Formula & Space group & Case & Method & Volume [Å³ per atom] \\
\hline
Fe6CoPt & P4/mmm & -2.4% uniaxial strain along [110] & DFT-PBE & 12.2 \\
Cs$_{6}$NiCdO$_{2}$ & No. 187 & -1.5% biaxial strain in the (10-10) plane & MACE-MPA-0 (machine-learned potential) & 48.2 \\